Within CHGNet 0.3.0 (machine-learned potential), Ag2 Al1 Cu2 Ga2 In1 Se4 Te4 in C2, no. 5 (-1% isotropic strain within the (100) plane) is found to have a volume per atom of 27.3 Å³/atom.

Ag4TeF2 in I4/mmm was studied in r2SCAN+D3(BJ), where its volume per atom equals 22.9 Å³/atom.